Compound & Symmetry & Functional & Remark & Mixing enthalpy with respect to I4/m Sr₂TiSnO₆ and I4/m Ba₂TiSnO₆ [meV per atom] \\
\hline
BaSrTiSnO6 & I-4 & LDA & doubtful: it includes the strain energy of another functional's geometry & 11.04 \\